First-principles data

We ran HSE06 on a neutral Mg vacancy defect (next to 4 Ga and 8 Mg) in rhombohedral Mg$_2$Ga (space group R32) (simulation box of 24 atoms) and found that its electronic density of states near the Fermi level (within about 0.4 eV) is 0.330 states/eV per atom.
We ran r²SCAN+D3(BJ)-ATM on monoclinic Y$_4$SbBi$_3$ (space group P2/c) and found that its electronic density of states near the Fermi level (within about 0.4 eV) is 0.121 states/eV per atom.
We ran r²SCAN on Ag substituting for Mo in tetragonal TaMoN (space group P4/nmm) (dopant: Ag, 25%) and found that its electronic density of states near the Fermi level (within about 0.4 eV) is 0.412 states/eV per atom.
When a neutral Ni-on-Sb antisite (4-fold site) in La2IrNi4Sb3 (space group P-4m2) (30-atom cell) is calculated with GAM, the electronic density of states near the Fermi level (within about 0.4 eV) is 0.924 states/eV per atom.